## amorphous SiO$_{2}$ surface with an OH density of 4.1 nm⁻², reaction O-H* + Hf(NEtMe)4 → O-Hf(NEtMe)3* + HNEtMe (with further changes of bonds; Hf(NEtMe)4 = tetrakis(ethylmethylamido)hafnium), cell footprint 1.45 nm², gas pressure set to 10 Pa
transition-state theory on ωB97M-V//r²SCAN+rVV10 results
remark: r2SCAN+rVV10 missed its lab check on sticking probabilities; an upper limit; no saddle was found; one patch of a glass that a learned potential made; other bonds change too; the slab has a lower form
log10 of the net rate per site in s⁻¹ at 150 °C, for this reaction in the absence of competing ones: 4.1
log10 of the net rate per site in s⁻¹ at 250 °C, for this reaction in the absence of competing ones: 4.1
log10 of the net rate per site in s⁻¹ at 350 °C, for this reaction in the absence of competing ones: 4.0
log10 of the net rate per site in s⁻¹ at 450 °C, for this reaction in the absence of competing ones: 4.0